Au4Cl11K16Te (No. 139) was studied in GGA-PBEsol, where its largest spin moment on one atom equals 0.645 μB.
Neutral F at an interstitial site (F_i) in Bi2InSb3Te9 (No. 156) (45-site supercell) was studied in PBE0, where its largest spin moment on one atom equals 0.232 μB.
Ba3BiO9Rh2 (No. 164) was studied in GGA-PBEsol, where its largest spin moment on one atom equals 0.774 μB.
O5VW (No. 1) was studied in SCAN+rVV10, where its largest spin moment on one atom equals 0.933 μB.